Simulation summary

1. ZrTiN₂ [R3̄m], gap: HSE06: an index that was given by hand (remark: with an index that was given by hand) mask ΔBF between two pitches 9.3 nm, film thickness required to reach an optical density of 3 at 193 nm 59 nm, contrast for dense lines and spaces on the mask 99.5 %, Re(ñ) of the film at 193 nm 5.25, 193 nm k value of the film 1.56
2. Ruddlesden-Popper Ba2ZrO4 [I4/mmm]: DFT (r2SCAN) electronic dielectric permittivity ε_el (r2SCAN meta-GGA) 4.16
3. Ra2Si [Pnma]: hybrid DFT (HSE06) net magnetic moment μ 0.00 μB per atom
4. CuHg₂InS₄ [I4̄2m]: DFT (r2SCAN) mass density 6.25 g cm⁻³, energy above the convex hull of competing phases 15 meV/atom, cohesive energy 2.80 eV/atom, N(E_F) 0.00 per eV per atom
5. Sc4SiS2 [Cmcm], (011) surface: DFT (r2SCAN) surface formation energy 1.09 J/m2
6. Pd₄Cu₅Sb [P1̄], (101̄) surface: DFT (r2SCAN) surface formation energy 1.38 J/m2
7. CsTaS₃ [P6₃mc]: an optimally tuned hybrid (PBE-based, with a spin-orbit correction) theoretical difference between the minimum direct gap and the fundamental gap with the optimally tuned hybrid functional 0.00 eV
8. MAX-phase Mo₂GaC: anisotropic Eliashberg theory in r²SCAN T_c (anisotropic Eliashberg, r2SCAN, any SOC correction included) 10.8 K
9. Hg2SnGeP4 [I-4]: r²SCANh net magnetic moment μ 0.00 μB per atom
10. gamma-Mg₂GeO₄: DD-r²SCANH with spin-orbit coupling theoretical E_g 7.34 eV; vs experiment: Mg2GeO4 (spinel, Fd-3m): optical gap = 5.1 eV (film, spectroscopic ellipsometry)
11. Cs2LiTaTe4 [Fddd]: r²SCAN+rVV10 with independent particles and HSE06's gap, where absorption reaches 1 per μm E(α = 1 μm⁻¹) 2.26 eV
12. V₂AlC MAX phase: DFT (r2SCAN) net magnetic moment μ 0.00 μB per atom